First-principles data

crystal, symmetry, case, theory, remark, result
Ir2Rh intermetallic, "P4/mmm, #123", -, PBEsol, -, electronic density of states near the Fermi level (within about 0.4 eV) 1.040 states/eV per atom
Sr4Ca3Zn2 intermetallic, "C2/m, #12", "(010) facet, 4.2 Å film", r²SCAN, doubtful, electronic density of states near the Fermi level (within about 0.2 eV) 1.038 states/eV per atom
IrPd2Zn5 intermetallic, "I4/mmm, #139", "(100) facet, 7.8 Å film", HSE06, -, work function φ 4.4 eV
Mg2HfSnO6 (magnesium hafnium tin oxide), "R3, #146", "neutral Hf vacancy, 40-atom cell", HSE06, -, calculated widest gap in the density of states around EF 2.785 eV; calculated energy separation between the highest filled and lowest empty states 0.000 eV; total magnetic moment per cell 4 Bohr magnetons; largest atomic spin magnetic moment 0.778 Bohr magnetons
In2Ag12AlGa intermetallic, "I4/mmm, #139", -, rVV10, -, heat of formation 0.0 eV/atom
K2TlSbCl6, R3, -, rev-vdW-DF2, -, calculated widest gap in the density of states around EF 2.668 eV; calculated energy separation between the highest filled and lowest empty states 2.668 eV
NaSr3RuO6 (sodium strontium ruthenium oxide), "R-3c, #167", "neutral Na vacancy, 44-atom cell, from the pure elements", PBEsol, not the ground state; doubtful: two programs disagree under PBEsol, defect formation energy 2.6 eV
Ta8Ir, I4/mmm, "(110) surface, 13.7 Å film", HSE06, -, calculated energy band gap 0.0 eV
Ga3Al2P5, Imm2, -, MACE-MPA-0 (machine-learned potential), -, volume 21 Å3/atom
LaLiC2O6, "C2/c, #15", "neutral O self-interstitial, 40-atom cell, from the pure elements", LDA, doubtful: it includes the strain energy of another functional's geometry, defect formation energy 1.0 eV
InZnAsSe, "R3m, #160", "Cd substituting for Zn, 1 in 7", r2SCAN+D4, -, calculated widest gap in the density of states around EF 0.643 eV; calculated energy separation between the highest filled and lowest empty states 0.643 eV
SrCaAg intermetallic, "I4mm, #107", "(100) facet, 7.6 Å film", LDA, -, γ_surf 0.9 J/m²
α-arsenic, -, "Si substitutional, 1 in 54", r2SCAN+D3(BJ), -, lattice parameter a 3.753 Å; c 10.59 Å; mean dopant-site bond length (CN = 3) 2.457 Å; atomic volume change ΔΩ/Ω0 -1.165 %
Ti4BN2, "Cmcm, #63", "neutral N vacancy, 42-atom cell, from the pure elements", PBEsol, -, defect formation energy 4.4 eV
Ti4MoIr5, P4/mmm, "(110) surface, 8.1 Å film", MS0, -, electronic density of states near the Fermi level (within about 0.2 eV) 0.773 states/eV per atom
ordered Mg0.75Zn0.25O, "Imm2, #44", "Al substituting for Zn, 1 in 8", r²SCAN, -, calculated widest gap in the density of states around EF 3.090 eV; calculated energy separation between the highest filled and lowest empty states 0.000 eV
Ti3Rh intermetallic, "Cmcm, #63", "Ta substituting for Ti (site 1 of 2), 1 in 24", PBEsol, -, substitutional energy 0.2 eV
ordered ZrIn0.5Al0.5, "I-4m2, #119", "Cd substituting for In, 11.1% Cd", r²SCAN, -, electronic density of states near the Fermi level (within about 0.4 eV) 0.616 states/eV per atom
BiNO4, "Aem2, #39", "atomically thin sheet, 2 layers", LDA, -, ionization potential 8.3 eV
GaB3P4, "Amm2, #38", -, PBEsol, -, electronic density of states near the Fermi level (within about 0.4 eV) 0.035 states/eV per atom; Hill shear modulus 81.69 GPa; isotropic Young's modulus in the Voigt–Reuss–Hill (VRH) scheme 201.2 GPa; largest normal-mode wavenumber at the simulation cell's Brillouin-zone center 785.9 cm-1; energy relative to the composition-weighted average of GaP and BP in their P42/mnm forms 182.8 meV per atom; isotropic Poisson ratio (VRH) 0.231
Al3Ga3PAs5, "Pm, #6", "neutral Al vacancy (site 3 of 3), 24-atom cell", PBEsol, -, calculated widest gap in the density of states around EF 0.940 eV; calculated energy separation between the highest filled and lowest empty states 0.000 eV
Sr3CaAl4O10, P1, -, TPSSh, doubtful: it includes the strain energy of another functional's geometry, energy relative to the composition-weighted average of Ca2Al2O5 and Sr2Al2O5 in their Ima2 forms 4.583 meV per atom
Pd2Ag7 intermetallic, "P-62m, #189", "neutral Pd vacancy, 27-atom cell, Ag-rich", HSE06, doubtful: it includes the strain energy of another functional's geometry, defect formation energy 0.6 eV
NaLiSn2Br6 (sodium lithium tin bromide), "R3, #146", "neutral Li antisite on the Sn site (site 1 of 2), 30-atom cell, from the pure elements", r²SCAN, doubtful: it includes the strain energy of another functional's geometry, defect formation energy -1.2 eV
HfIrGe (hafnium iridium germanide), "P63mc, #186", -, r²SCAN, -, electronic density of states near the Fermi level (within about 0.2 eV) 0.565 states/eV per atom
Ca6S5, C2/m, "(010) surface, 17.9 Å film", r²SCAN, -, E_vac − E_CBM 2.3 eV
TaPt4Zn3 intermetallic, "P4/mmm, #123", "neutral Pt antisite on the Zn site (site 2 of 2), 32-atom cell, from the pure elements", MACE-MPA-0 (machine-learned potential), -, defect formation energy 0.9 eV
BaAu3Si, P4/nmm, -, r2SCAN+D3(BJ), doubtful: it includes the strain energy of another functional's geometry, heat of formation -0.6 eV/atom
TeP2O6F2, "P-3, #147", "atomically thin sheet, 2 layers", HSE06+D3, -, E_vac − E_CBM 2.9 eV
Rb6BiAsS8, P-43m, -, TASK, doubtful, hole effective mass mh* harmonically averaged over directions 3.895 m_e
HfFe4Pt intermetallic, "F-43m, #216", "Ta substituting for Hf, 1 in 4", HSE06, doubtful: it includes the strain energy of another functional's geometry, substitutional energy 0.8 eV
Cr2Rh3Zn intermetallic, "P4/mmm, #123", "(101) facet, 11.3 Å film", PBEsol, doubtful, magnetization M 0.4 μ_B/atom